compound, case, method, remark, result
otherwise H-saturated Si(110) surface, "band of the scissor of SbH2 bonded to Si (one mode per cell) at the reacting site after the step SbH3(g) → SbH2* + H* (at two bonded surface atoms (bare Si and bare Si)), cell area 1.3 nm²", rev-vdW-DF2, not checked against measurements; the product may have lower forms, "infrared intensity (per cell, field normal to the surface) 4.0 km/mol"
P63mc ZnO containing 1.2×10²¹ cm⁻³ of Sb_Zn substitutional defects (2.78% of Zn sites), "neutral dopants in a periodic supercell, lattice constants fixed at the undoped r2SCAN values, 3m site symmetry, without SOC", r²SCAN, "not checked against measurements; another form is close in energy, and other methods may prefer it", Fermi level above the conduction band edge (undoped host with as many electrons in jellium) 1.222 eV
Si-doped wurtzite Al0.67Sc0.33N with Si on 12.5% of cation sites and charge-compensating vacancies on 4.17% of cation sites, "fully relaxed, single Al24Sc16Si6N48 SQS", GGA-PBEsol, -, static permittivity perpendicular to c (at fixed strain) 10.43; static permittivity along c (at fixed strain) 13.71
ligand redistribution Al(CH3)2Cl(g) + BH3(g) → AlH(CH3)2(g) + BH2Cl(g), -, ωB97X-D3(BJ), -, reaction entropy at 298 K and 1 bar 14.1 J/(mol K); zero-point contribution to the reaction enthalpy -1.3 kJ/mol